Relaxed structures from a DFT study of F at the coincidence interface of Ir(111) with β-Si3N4(0001)

They can include metastable forms and reference structures, such as a clean host or a free molecule. Learned potentials proposed many of the starting structures, and made any amorphous part.

A periodic cell (FIr125N96Si72), relaxed in r2SCAN with the first 67 atoms held:
294
Lattice="13.5935 0 0 -6.7967 11.7723 0 -0.6622 -0.2067 22.9038" pbc="T T T"
Ir -0.175 1.789 1.442
Ir 5.171 1.795 1.435
Ir 10.735 1.868 1.389
Ir 0.954 4.197 1.37
Ir -2.969 6.338 1.383
Ir -3.002 11.196 1.44
Ir -0.253 11.193 1.434
Ir 9.219 4.051 1.47
Ir 7.773 6.46 1.53
Ir -0.32 6.565 1.455
Ir 2.485 6.605 1.521
Ir 5.256 11.116 1.526
Ir -1.621 4.132 1.635
Ir 3.691 4.161 1.587
Ir 6.486 4.155 1.584
Ir -4.312 8.729 1.578
Ir 1.13 8.877 1.57
Ir 3.842 8.855 1.643
Ir -5.702 11.151 1.582
Ir 2.544 11.29 1.57
Ir 2.469 1.737 1.694
Ir 7.839 1.787 1.68
Ir 5.148 6.513 1.658
Ir 6.515 8.815 1.656
Ir -1.596 8.893 1.679
Si 2.797 -0.15 20.997
N 4.523 0.003 20.964
N 11.264 1.145 21
N 2.027 1.412 20.97
N 6.979 1.462 20.963
Si 5.244 1.575 20.997
N 0.154 5.288 21.009
N 8.917 5.367 21.014
N -2.249 8.92 20.965
N 1.953 9.21 21.017
N 6.962 9.413 21.047
Si -1.275 10.36 20.984
Si -1.239 2.528 21.108
Si 9.57 3.732 21.108
N 4.636 4.958 21.062
Si -1.589 5.54 21.111
Si 5.614 6.447 21.135
Si 2.742 7.613 21.112
Si 5.185 9.518 21.121
N -2.284 3.933 21.216
N 4.514 7.858 21.194
N 8.872 -0.081 22.366
Si 10.645 0.282 22.378
Si 7.887 1.444 22.43
Si 1.595 2.211 22.436
N 4.719 2.359 22.413
N 2.426 3.825 22.381
Si 4.23 4.003 22.446
Si 1.222 5.179 22.379
Si 8.481 6.345 22.387
N 6.786 6.453 22.375
N 2.162 6.594 22.355
N -4.546 8.063 22.375
Si -2.733 8.147 22.429
Si -5.604 9.538 22.435
Si 1.342 10.043 22.408
N -0.333 10.408 22.403
N 4.593 10.528 22.363
N -4.419 10.777 22.409
N -0.151 2.511 22.5
N 9.013 2.805 22.5
N -2.12 6.487 22.5
Ir 11.975 1.026 3.64
Ir 1.068 5.697 3.635
Ir 3.86 0.969 3.743
Ir 6.496 0.97 3.748
Ir 5.145 3.346 3.747
Ir 9.273 5.69 3.65
Ir -4.334 10.395 3.744
Ir 1.102 10.445 3.744
Ir -1.626 10.464 3.747
Ir 1.073 0.989 3.803
Ir 9.267 1.031 3.818
Ir -0.269 3.345 3.781
Ir 2.423 3.344 3.823
Ir 7.903 3.369 3.785
Ir 10.614 3.364 3.808
Ir -1.619 5.705 3.792
Ir 3.771 5.714 3.78
Ir 6.527 5.688 3.787
Ir -2.97 8.034 3.811
Ir 7.905 8.031 3.771
Ir -0.257 8.051 3.781
Ir 2.432 8.078 3.771
Ir 5.167 8.065 3.826
Ir 6.547 10.423 3.8
Ir 3.836 10.456 3.764
Ir -0.288 0.208 6.011
Ir 2.432 0.215 5.98
Ir 5.162 0.218 6.001
Ir 7.884 0.221 5.968
Ir 10.621 0.205 5.989
Ir -1.636 2.548 5.973
Ir 1.065 2.565 5.99
Ir 3.808 2.561 5.967
Ir 6.543 2.567 5.965
Ir 9.254 2.59 6.008
Ir -2.998 4.938 5.984
Ir -0.254 4.916 5.96
Ir 2.444 4.935 5.96
Ir 5.149 4.906 5.968
Ir 7.882 4.942 5.987
Ir -4.364 7.268 5.957
Ir -1.62 7.281 5.986
Ir 1.117 7.28 5.979
Ir 3.794 7.281 6.006
Ir 6.525 7.27 6.014
Ir -5.7 9.63 5.979
Ir -2.993 9.628 5.967
Ir -0.271 9.637 5.967
Ir 2.451 9.643 5.969
Ir 5.177 9.634 6.024
Ir -0.261 6.485 8.138
Ir 1.094 8.842 8.142
Ir 2.435 1.766 8.21
Ir 5.188 1.791 8.17
Ir 7.896 1.792 8.196
Ir 10.633 1.794 8.221
Ir -1.618 4.147 8.15
Ir 1.084 4.148 8.179
Ir 3.793 4.136 8.171
Ir 6.535 4.134 8.174
Ir 9.254 4.16 8.227
Ir -3.053 6.538 8.21
Ir 5.151 6.462 8.181
Ir -4.355 8.831 8.223
Ir 3.786 8.834 8.189
Ir 6.513 8.844 8.225
Ir -1.625 8.86 8.185
Ir -5.732 11.216 8.219
Ir -2.995 11.191 8.15
Ir -0.231 11.224 8.207
Ir 2.461 11.203 8.158
Ir -0.287 1.762 8.25
Ir 2.416 6.48 8.333
Ir 7.897 6.521 8.261
Ir 5.157 11.168 8.324
Ir -1.674 5.805 10.249
Ir 3.869 0.964 10.293
Ir 9.277 0.997 10.331
Ir 2.443 3.344 10.322
Ir -0.24 8.006 10.278
Ir 5.085 7.989 10.331
Ir -4.341 10.455 10.341
Ir -1.546 10.457 10.334
Ir -0.247 3.273 10.416
Ir 5.206 3.291 10.41
Ir 7.93 3.357 10.422
Ir 10.67 3.417 10.419
Ir 6.527 5.684 10.384
Ir 1.154 10.386 10.398
Ir 11.889 0.939 10.479
Ir 6.7 0.978 10.458
Ir 1.137 1.057 10.499
Ir 3.812 5.55 10.468
Ir 9.205 5.801 10.513
Ir 7.843 8.116 10.499
Ir -2.971 8.167 10.532
Ir 6.564 10.419 10.499
Ir 0.978 5.613 10.559
Ir 2.374 7.994 10.61
Ir 3.792 10.353 10.673
N 2.228 9.655 11.975
N 4.135 0.575 12.269
Si 5.208 1.937 12.421
N 7.02 9.31 12.358
Si -0.894 9.499 12.389
Si 5.255 9.516 12.446
Si -4.201 11.572 12.426
N 11.593 1.083 12.508
N 1.542 1.176 12.5
N 6.808 1.336 12.514
Si -1.175 2.574 12.503
Si 9.372 3.747 12.459
N -2.406 3.851 12.507
N 0.147 5.351 12.513
N 8.979 5.401 12.529
Si -1.577 5.496 12.505
Si 5.782 6.298 12.472
Si 3.228 6.897 12.501
N 4.787 7.817 12.469
F 0.034 8.103 12.533
N -2.429 8.77 12.47
N 4.251 5.402 12.644
N 9.099 0.048 13.697
Si 1.629 10.209 13.683
Si 10.88 0.214 13.787
Si 7.959 1.406 13.782
Si 1.444 2.283 13.813
N 2.21 3.89 13.759
Si -5.575 9.296 13.809
N -0.164 10.257 13.771
N 4.783 2.701 13.914
N 8.948 2.863 13.883
Si 3.916 4.2 13.9
Si 1.158 5.318 13.865
Si 8.364 6.224 13.884
N -2.112 6.372 13.918
N 2.246 6.731 13.907
N -4.611 7.841 13.854
Si -2.876 7.963 13.873
N 4.765 10.353 13.881
N -4.523 10.68 13.883
N -0.247 2.633 13.962
N 6.621 6.294 13.954
N 4.536 0.032 15.165
N 2.067 9.307 15.168
Si -1.225 10.339 15.19
N 11.333 1.043 15.28
N 2.005 1.438 15.263
N 7.007 1.427 15.271
Si 5.253 1.669 15.261
Si -1.262 2.504 15.342
Si 9.517 3.73 15.311
N -2.316 3.916 15.314
N 0.188 5.381 15.324
N 8.827 5.352 15.333
Si -1.582 5.531 15.339
Si 5.56 6.405 15.341
Si 2.754 7.673 15.273
N 4.527 7.848 15.252
N -2.27 8.881 15.262
N 7.01 9.304 15.268
Si 5.252 9.472 15.302
Si -4.03 11.599 15.267
N 4.469 5.022 15.35
Si 1.537 10.151 16.643
N -0.235 10.313 16.649
N 9.052 -0.002 16.676
Si 10.816 0.184 16.706
Si 8.002 1.429 16.7
Si 1.523 2.312 16.707
N 4.759 2.513 16.719
N 2.243 3.938 16.725
Si 1.202 5.383 16.734
Si 8.329 6.232 16.747
N 2.224 6.842 16.727
N -4.542 7.855 16.732
Si -2.773 8.044 16.714
Si -5.586 9.293 16.711
N 4.755 10.339 16.735
N -4.548 10.74 16.707
N -0.247 2.48 16.764
N 9.028 2.877 16.754
Si 4.007 4.125 16.758
N -2.054 6.418 16.765
N 6.557 6.405 16.77
N 4.523 0.006 18.106
N 2.011 1.443 18.144
N 7.013 1.452 18.141
Si 5.241 1.629 18.143
N -2.258 8.893 18.143
N 2.011 9.289 18.114
Si -1.224 10.343 18.106
Si -4.042 11.593 18.14
N 11.324 1.042 18.151
Si -1.24 2.49 18.199
Si 9.544 3.742 18.193
N -2.283 3.927 18.222
N 4.53 4.979 18.195
N 0.208 5.393 18.172
N 8.806 5.356 18.179
Si -1.561 5.551 18.202
Si 5.561 6.428 18.21
Si 2.749 7.673 18.173
N 4.514 7.858 18.198
N 7.005 9.317 18.159
Si 5.234 9.479 18.186
N 9.052 -0.001 19.616
Si 10.816 0.193 19.586
Si 8.014 1.445 19.573
Si 1.522 2.317 19.58
N -0.25 2.48 19.641
N 4.748 2.494 19.581
N 9.041 2.895 19.638
N 2.255 3.942 19.645
Si 4.037 4.117 19.626
Si 1.203 5.377 19.599
Si 8.322 6.231 19.606
N -2.046 6.416 19.641
N 6.563 6.432 19.637
N 2.251 6.806 19.609
N -4.556 7.86 19.637
Si -2.782 8.035 19.576
Si -5.602 9.313 19.605
Si 1.521 10.141 19.567
N -0.237 10.332 19.551
N 4.73 10.344 19.616
N -4.55 10.738 19.577

A slab (FIr125N96Si72), relaxed in r2SCAN with the first 67 atoms held:
294
Lattice="13.5935 0 0 -6.7967 11.7723 0 0 0 34.08" pbc="T T F"
N 4.512 0.007 15.265
N 11.263 1.143 15.309
N 2.021 1.412 15.267
N 6.974 1.462 15.267
Si 5.238 1.579 15.294
N 4.63 4.959 15.343
N 0.153 5.286 15.309
N 8.916 5.365 15.309
N -2.256 8.92 15.267
N 1.944 9.202 15.343
N 6.962 9.406 15.343
Si -1.286 10.365 15.294
Si -4.009 11.622 15.294
Si -1.24 2.526 15.41
Si 9.57 3.73 15.41
Si -1.59 5.539 15.41
Si 5.612 6.444 15.424
Si 2.74 7.608 15.424
Si 5.184 9.514 15.424
N 11.308 3.931 15.517
N 4.512 7.856 15.495
Si 10.638 0.276 16.682
Si 7.883 1.437 16.733
Si 1.588 2.211 16.733
N 4.718 2.366 16.71
N 2.419 3.825 16.675
Si 4.221 4.007 16.731
Si 1.216 5.178 16.682
Si 8.479 6.34 16.682
N 6.784 6.451 16.665
N 2.16 6.59 16.665
N -4.545 8.058 16.675
Si -2.731 8.146 16.733
Si 7.99 9.528 16.731
Si 1.325 10.032 16.731
N -0.345 10.422 16.71
N 4.593 10.525 16.665
N -4.431 10.778 16.71
N 2.068 11.683 16.675
N -0.155 2.509 16.801
N 9.012 2.798 16.801
N -2.118 6.487 16.801
Ir 4.514 1.592 18.641
Ir 10.074 1.666 18.585
Ir 0.295 3.995 18.585
Ir 9.963 6.134 18.585
Ir -3.658 10.989 18.641
Ir -0.913 10.986 18.641
Ir -0.835 1.588 18.661
Ir 8.554 3.848 18.661
Ir 7.115 6.255 18.73
Ir -0.98 6.359 18.661
Ir 1.825 6.401 18.73
Ir 4.596 10.91 18.73
Ir 11.308 3.931 18.84
Ir 3.032 3.961 18.783
Ir 5.827 3.951 18.783
Ir 8.624 8.521 18.783
Ir 0.473 8.669 18.783
Ir 7.236 10.947 18.783
Ir 1.879 11.084 18.783
Ir 1.815 1.53 18.889
Ir 7.179 1.582 18.889
Ir 4.49 6.31 18.857
Ir 3.184 8.647 18.857
Ir 5.862 8.61 18.857
Ir -2.255 8.682 18.889
F -0.354 10.311 5.383
N 11.309 3.938 6.527
N 4.533 7.837 6.52
N -2.282 11.767 6.523
N 11.294 1.093 6.731
N 2.042 1.414 6.736
N 6.984 1.463 6.732
N 4.495 5.004 6.724
N 0.184 5.334 6.733
N 8.849 5.367 6.729
N -2.269 8.918 6.745
N 2.143 9.302 6.748
N 6.985 9.256 6.727
Si -1.284 10.231 6.654
Si 5.391 1.423 6.934
Si 2.854 0.042 6.954
Si 12.124 2.444 6.96
Si 9.609 3.975 6.959
Si -1.401 5.399 6.957
Si 5.339 6.346 6.951
Si 2.834 7.879 6.954
Si 5.399 9.3 6.955
Si 1.519 10.167 8.049
N 9.046 0.011 8.094
Si 10.798 0.191 8.062
Si 8.001 1.436 8.057
Si 1.533 2.303 8.057
N 4.708 2.455 8.142
N 2.247 3.922 8.091
Si 4.005 4.102 8.056
Si 1.211 5.351 8.064
Si 8.328 6.241 8.067
N 9.036 7.853 8.099
Si -2.797 8.067 8.055
Si 8.007 9.287 8.061
N -0.249 10.345 8.101
N -0.256 2.538 8.166
N 9.094 2.874 8.166
N -2.098 6.386 8.169
N 6.543 6.448 8.165
N 2.292 6.787 8.162
N 4.72 10.313 8.161
N -4.508 10.713 8.152
N 4.516 0.008 9.544
Si -1.242 10.306 9.532
N 11.336 1.013 9.589
N 1.974 1.44 9.585
N 7.028 1.487 9.581
Si 5.259 1.63 9.598
Si -1.248 2.467 9.627
Si 9.528 3.764 9.627
N 11.311 3.93 9.579
N 4.535 4.939 9.582
N 0.23 5.409 9.588
N 8.772 5.365 9.591
Si -1.536 5.561 9.624
Si 5.546 6.39 9.622
Si 2.726 7.693 9.619
N 4.513 7.854 9.567
N -2.269 8.863 9.58
N 1.984 9.292 9.584
N 7.023 9.329 9.587
Si 5.262 9.483 9.623
Si -4.06 11.606 9.603
N 9.045 0.002 11.039
Si 10.806 0.183 11.013
Si 8.007 1.438 11.003
Si 1.523 2.314 11.005
N 4.749 2.499 11.026
N 2.248 3.933 11.039
Si 4.012 4.115 11.012
Si 1.211 5.37 11.013
Si 8.316 6.237 11.014
N 9.04 7.852 11.038
Si -2.787 8.038 10.999
Si 8 9.289 11.014
Si 1.514 10.155 11.004
N -0.252 10.326 10.999
N -4.561 10.735 11.03
N -0.25 2.488 11.057
N 9.045 2.888 11.057
N -2.052 6.413 11.056
N 6.546 6.409 11.052
N 2.245 6.816 11.051
N 4.747 10.339 11.053
N 4.512 0.008 12.442
Si 5.237 1.627 12.447
N -2.272 8.886 12.449
Si -1.242 10.34 12.428
Si -4.049 11.596 12.449
N 11.324 1.042 12.464
N 2 1.442 12.453
N 7.012 1.465 12.451
Si -1.247 2.491 12.493
Si 9.544 3.75 12.493
N 11.309 3.931 12.524
N 4.529 4.973 12.469
N 0.209 5.389 12.464
N 8.799 5.36 12.464
Si -1.557 5.55 12.492
Si 5.556 6.423 12.493
Si 2.747 7.669 12.491
N 4.511 7.855 12.513
N 2.003 9.281 12.467
N 6.999 9.309 12.471
Si 5.23 9.475 12.493
Si 10.814 0.192 13.889
Si 8.012 1.446 13.874
Si 1.515 2.318 13.874
N -0.256 2.484 13.943
N 4.743 2.498 13.886
N 9.041 2.897 13.944
N 2.251 3.94 13.95
Si 4.032 4.118 13.898
Si 1.201 5.374 13.889
Si 8.318 6.229 13.889
N -2.046 6.412 13.943
N 6.558 6.426 13.929
N 2.251 6.798 13.928
N 9.034 7.855 13.949
Si -2.786 8.03 13.872
Si 7.989 9.307 13.899
Si 1.511 10.139 13.896
N -0.246 10.334 13.878
N 4.727 10.343 13.929
N -4.557 10.734 13.887
N 2.251 11.77 13.95
Ir 11.317 0.819 20.845
Ir 0.402 5.489 20.846
Ir 8.61 5.476 20.846
Ir 0.421 0.788 20.996
Ir 3.197 0.765 20.952
Ir 5.827 0.763 20.952
Ir 8.601 0.818 21.021
Ir -0.932 3.138 21.003
Ir 1.76 3.139 21.019
Ir 4.484 3.136 20.956
Ir 9.947 3.148 21.003
Ir 7.237 3.155 20.995
Ir -2.28 5.497 21.003
Ir 3.11 5.495 20.97
Ir 5.865 5.467 20.984
Ir -3.625 7.825 21.019
Ir -0.92 7.84 20.997
Ir 7.251 7.817 20.969
Ir 1.771 7.872 20.982
Ir 4.511 7.852 21.02
Ir -4.985 10.187 20.954
Ir 0.442 10.233 20.955
Ir 3.17 10.244 20.971
Ir 5.899 10.217 20.984
Ir -2.287 10.258 20.953
Ir 1.789 0.001 23.197
Ir 4.511 0.005 23.216
Ir 7.229 0.01 23.179
Ir 9.954 0 23.189
Ir 0.421 2.352 23.203
Ir 3.147 2.355 23.18
Ir 5.868 2.364 23.197
Ir 8.589 2.373 23.204
Ir 11.302 2.353 23.187
Ir -0.92 4.711 23.184
Ir 1.792 4.723 23.189
Ir 4.498 4.708 23.187
Ir 7.219 4.725 23.197
Ir 9.946 4.721 23.184
Ir -2.275 7.061 23.204
Ir 0.447 7.071 23.197
Ir 3.141 7.077 23.193
Ir 5.868 7.055 23.193
Ir 8.58 7.063 23.19
Ir -3.64 9.419 23.178
Ir -0.922 9.422 23.197
Ir 1.793 9.437 23.186
Ir 4.524 9.427 23.194
Ir 7.241 9.415 23.186
Ir 5.866 11.763 23.196
Ir 1.789 1.572 25.413
Ir 4.504 1.573 25.391
Ir 7.225 1.58 25.413
Ir 9.95 1.582 25.393
Ir 12.663 1.574 25.403
Ir 0.425 3.93 25.391
Ir 3.14 3.929 25.394
Ir 5.869 3.932 25.4
Ir 8.587 3.935 25.403
Ir 11.306 3.93 25.403
Ir -0.923 6.282 25.404
Ir 1.786 6.283 25.405
Ir 4.508 6.284 25.403
Ir 7.233 6.28 25.404
Ir 9.95 6.279 25.393
Ir -2.282 8.639 25.413
Ir 0.433 8.638 25.401
Ir 3.152 8.641 25.401
Ir 5.872 8.637 25.402
Ir 8.595 8.631 25.395
Ir -3.641 10.989 25.391
Ir -0.926 11 25.391
Ir 1.795 11.003 25.395
Ir 4.511 11 25.404
Ir 7.227 10.993 25.4
Ir 0.434 0.787 27.582
Ir 3.154 0.788 27.576
Ir 5.867 0.788 27.577
Ir 8.588 0.796 27.575
Ir 11.303 0.789 27.575
Ir -0.931 3.148 27.576
Ir 1.785 3.141 27.573
Ir 4.511 3.148 27.56
Ir 7.225 3.145 27.579
Ir 9.951 3.148 27.577
Ir -2.287 5.493 27.577
Ir 0.436 5.497 27.577
Ir 3.147 5.5 27.57
Ir 5.869 5.496 27.577
Ir 8.588 5.503 27.576
Ir 7.229 7.85 27.569
Ir -3.64 7.851 27.573
Ir -0.928 7.857 27.579
Ir 1.787 7.854 27.576
Ir 4.51 7.854 27.577
Ir -5.009 10.208 27.561
Ir -2.287 10.211 27.578
Ir 0.435 10.206 27.56
Ir 3.152 10.21 27.569
Ir 5.873 10.212 27.575

A slab (FIr125N96Si72), relaxed in r2SCAN with the first 67 atoms held:
294
Lattice="13.5935 0 0 -6.7967 11.7723 0 0 0 34.08" pbc="T T F"
N 4.512 0.007 15.265
N 11.263 1.143 15.309
N 2.021 1.412 15.267
N 6.974 1.462 15.267
Si 5.238 1.579 15.294
N 4.63 4.959 15.343
N 0.153 5.286 15.309
N 8.916 5.365 15.309
N -2.256 8.92 15.267
N 1.944 9.202 15.343
N 6.962 9.406 15.343
Si -1.286 10.365 15.294
Si -4.009 11.622 15.294
Si -1.24 2.526 15.41
Si 9.57 3.73 15.41
Si -1.59 5.539 15.41
Si 5.612 6.444 15.424
Si 2.74 7.608 15.424
Si 5.184 9.514 15.424
N 11.308 3.931 15.517
N 4.512 7.856 15.495
Si 10.638 0.276 16.682
Si 7.883 1.437 16.733
Si 1.588 2.211 16.733
N 4.718 2.366 16.71
N 2.419 3.825 16.675
Si 4.221 4.007 16.731
Si 1.216 5.178 16.682
Si 8.479 6.34 16.682
N 6.784 6.451 16.665
N 2.16 6.59 16.665
N -4.545 8.058 16.675
Si -2.731 8.146 16.733
Si 7.99 9.528 16.731
Si 1.325 10.032 16.731
N -0.345 10.422 16.71
N 4.593 10.525 16.665
N -4.431 10.778 16.71
N 2.068 11.683 16.675
N -0.155 2.509 16.801
N 9.012 2.798 16.801
N -2.118 6.487 16.801
Ir 4.514 1.592 18.641
Ir 10.074 1.666 18.585
Ir 0.295 3.995 18.585
Ir 9.963 6.134 18.585
Ir -3.658 10.989 18.641
Ir -0.913 10.986 18.641
Ir -0.835 1.588 18.661
Ir 8.554 3.848 18.661
Ir 7.115 6.255 18.73
Ir -0.98 6.359 18.661
Ir 1.825 6.401 18.73
Ir 4.596 10.91 18.73
Ir 11.308 3.931 18.84
Ir 3.032 3.961 18.783
Ir 5.827 3.951 18.783
Ir 8.624 8.521 18.783
Ir 0.473 8.669 18.783
Ir 7.236 10.947 18.783
Ir 1.879 11.084 18.783
Ir 1.815 1.53 18.889
Ir 7.179 1.582 18.889
Ir 4.49 6.31 18.857
Ir 3.184 8.647 18.857
Ir 5.862 8.61 18.857
Ir -2.255 8.682 18.889
N 4.512 0.007 6.501
N 11.309 3.932 6.519
N 4.512 7.856 6.519
N 11.291 1.086 6.722
N 2.058 1.45 6.713
N 6.988 1.412 6.714
N 4.492 5.014 6.718
N 0.189 5.339 6.722
N 8.853 5.37 6.722
N -2.307 8.933 6.714
N 2.061 9.293 6.718
N 6.983 9.259 6.718
Si 2.811 0.054 6.941
Si 5.403 1.457 6.941
Si -1.474 10.283 6.941
Si 12.12 2.437 6.958
Si 9.609 3.977 6.958
Si -1.396 5.381 6.958
Si 5.325 6.362 6.957
Si 2.813 7.898 6.957
Si 5.399 9.306 6.957
N 9.045 0.006 8.084
Si 10.8 0.193 8.063
Si 8.006 1.433 8.055
Si 1.531 2.321 8.055
N 4.71 2.466 8.139
N 2.247 3.933 8.084
Si 4.002 4.121 8.058
Si 1.207 5.36 8.063
Si 8.326 6.242 8.063
N 9.041 7.855 8.084
Si -2.797 8.041 8.055
Si 8.002 9.281 8.058
Si 1.533 10.165 8.058
N -0.255 10.38 8.139
N -4.512 10.722 8.139
N -0.256 2.537 8.157
N 9.087 2.872 8.156
N -2.091 6.386 8.157
N 6.541 6.459 8.157
N 2.288 6.797 8.157
N 4.707 10.311 8.157
N 4.512 0.007 9.529
N 11.335 1.014 9.581
N 1.973 1.447 9.571
N 7.028 1.486 9.571
Si 5.262 1.638 9.603
Si -1.248 2.469 9.625
Si 9.524 3.765 9.625
N 11.309 3.932 9.56
N 4.535 4.943 9.579
N 0.229 5.412 9.581
N 8.77 5.368 9.582
Si -1.536 5.561 9.625
Si 5.549 6.394 9.624
Si 2.728 7.689 9.625
N 4.512 7.856 9.559
N -2.262 8.861 9.571
N 1.978 9.292 9.579
N 7.023 9.331 9.579
Si 5.26 9.484 9.624
Si -1.247 10.315 9.603
Si -4.072 11.614 9.603
N 9.046 0.005 11.026
Si 10.808 0.187 11.016
Si 8.008 1.441 11.005
Si 1.522 2.319 11.005
N -0.25 2.49 11.048
N 4.748 2.501 11.02
N 9.043 2.89 11.048
N 2.247 3.935 11.026
Si 4.01 4.12 11.016
Si 1.208 5.37 11.016
Si 8.316 6.237 11.016
N -2.053 6.414 11.048
N 6.547 6.411 11.047
N 2.243 6.816 11.047
N 9.04 7.854 11.026
Si -2.792 8.035 11.005
Si 7.998 9.288 11.016
Si 1.528 10.158 11.016
N -0.244 10.328 11.02
N 4.746 10.34 11.047
N -4.563 10.738 11.02
N 4.512 0.007 12.428
N 2 1.444 12.445
N 7.012 1.464 12.445
N -2.273 8.886 12.445
N 11.325 1.044 12.459
Si 5.238 1.629 12.451
Si -1.246 2.493 12.494
Si 9.543 3.751 12.494
N 11.309 3.931 12.508
N 4.529 4.974 12.465
N 0.208 5.389 12.459
N 8.8 5.361 12.459
Si -1.558 5.551 12.494
Si 5.557 6.423 12.495
Si 2.749 7.667 12.495
N 4.512 7.856 12.501
N 2.008 9.282 12.465
N 6.999 9.311 12.465
Si 5.23 9.477 12.495
Si -1.243 10.34 12.451
Si -4.052 11.598 12.451
Si 10.815 0.194 13.895
Si 8.011 1.446 13.879
Si 1.517 2.318 13.879
N -0.255 2.484 13.935
N 4.743 2.499 13.879
N 9.041 2.897 13.935
N 2.251 3.941 13.936
Si 4.031 4.121 13.905
Si 1.199 5.372 13.895
Si 8.319 6.228 13.895
N -2.047 6.413 13.935
N 6.559 6.425 13.922
N 2.25 6.797 13.922
N 9.033 7.855 13.936
Si -2.789 8.03 13.879
Si 7.987 9.307 13.905
Si 1.518 10.139 13.905
N -0.243 10.333 13.878
N 4.727 10.344 13.922
N -4.558 10.734 13.878
N 2.252 11.771 13.937
Ir 11.319 0.817 20.842
Ir 0.403 5.487 20.846
Ir 8.613 5.475 20.844
Ir 0.423 0.785 20.995
Ir 3.198 0.764 20.95
Ir 5.829 0.761 20.952
Ir 8.604 0.817 21.021
Ir -0.931 3.136 21.004
Ir 1.763 3.137 21.019
Ir 4.486 3.136 20.955
Ir 9.948 3.146 21.003
Ir 7.238 3.153 20.995
Ir -2.278 5.497 21.005
Ir 3.112 5.493 20.97
Ir 5.866 5.466 20.983
Ir -3.621 7.823 21.021
Ir -0.919 7.839 21
Ir 7.251 7.817 20.97
Ir 1.77 7.869 20.984
Ir 4.513 7.851 21.019
Ir -4.986 10.185 20.952
Ir 0.443 10.23 20.957
Ir 3.173 10.243 20.972
Ir 5.899 10.217 20.985
Ir -2.284 10.255 20.954
Ir 4.514 0.001 23.216
Ir 7.231 0.007 23.178
Ir 0.424 2.352 23.205
Ir 3.15 2.353 23.179
Ir 5.87 2.362 23.195
Ir 8.591 2.371 23.203
Ir 11.303 2.353 23.19
Ir -0.917 4.707 23.179
Ir 1.793 4.722 23.187
Ir 4.5 4.707 23.185
Ir 7.222 4.724 23.194
Ir 9.949 4.72 23.184
Ir -2.271 7.06 23.21
Ir 0.448 7.069 23.203
Ir 3.141 7.075 23.192
Ir 5.87 7.053 23.192
Ir 8.584 7.062 23.189
Ir -3.642 9.421 23.172
Ir -0.919 9.418 23.202
Ir 1.798 9.437 23.182
Ir 4.525 9.424 23.196
Ir 7.245 9.412 23.188
Ir -5.004 11.771 23.198
Ir 3.158 11.77 23.191
Ir 5.868 11.762 23.194
Ir 1.791 1.569 25.41
Ir 4.506 1.571 25.387
Ir 7.228 1.578 25.409
Ir 9.953 1.58 25.39
Ir 12.666 1.57 25.399
Ir 0.426 3.93 25.386
Ir 3.144 3.926 25.391
Ir 5.871 3.929 25.399
Ir 8.59 3.932 25.4
Ir 11.312 3.928 25.399
Ir -0.921 6.294 25.437
Ir 1.788 6.282 25.404
Ir 4.511 6.281 25.399
Ir 7.236 6.277 25.401
Ir 9.954 6.278 25.393
Ir -2.267 8.63 25.441
Ir 0.425 8.63 25.43
Ir 3.153 8.639 25.395
Ir 5.874 8.635 25.399
Ir 8.6 8.629 25.39
Ir -3.637 10.982 25.385
Ir -0.923 10.996 25.391
Ir 1.799 10.999 25.391
Ir 4.516 10.997 25.402
Ir 7.23 10.99 25.398
Ir 0.436 0.783 27.579
Ir 3.156 0.785 27.573
Ir 5.87 0.789 27.577
Ir 8.592 0.794 27.572
Ir 11.307 0.785 27.572
Ir -0.927 3.143 27.574
Ir 1.789 3.135 27.571
Ir 4.515 3.145 27.557
Ir 7.228 3.142 27.576
Ir 9.954 3.143 27.576
Ir -2.301 5.468 27.57
Ir 0.458 5.472 27.57
Ir 3.153 5.495 27.57
Ir 5.872 5.492 27.573
Ir 8.588 5.497 27.577
Ir -3.667 7.846 27.569
Ir 1.821 7.848 27.57
Ir 7.231 7.846 27.567
Ir -0.928 7.852 27.644
Ir 4.516 7.851 27.575
Ir -5.007 10.206 27.559
Ir -2.294 10.233 27.572
Ir 0.449 10.228 27.555
Ir 3.157 10.209 27.567
Ir 5.877 10.209 27.572
F -0.91 7.837 29.588
